Computed values

We ran HSE on Sb on a lattice site (Sb<sub>C</sub>) in cubic diamond (carbon) (charge 0, spin 1/2, about C3v symmetry, nucleus: Sb with 7 C at 1.87 to 2.58 Å, part of the defect and with the most spin) (remark: the cell is far too small for this state; the isotropic part lacks core polarization) and found that its smallest-magnitude principal value of the ¹²¹Sb hyperfine tensor is 18.4 MHz, its intermediate-magnitude principal value of the ¹²¹Sb hyperfine tensor is 18.4 MHz and its largest-magnitude principal value of the ¹²¹Sb hyperfine tensor is 186 MHz.